{"compound": "MoAsP", "space_group": "Pmc2₁, #26", "system": "1/1 SL", "method": "r2SCAN", "average bond length from P to its 4 closest atoms [angstrom]": 2.445}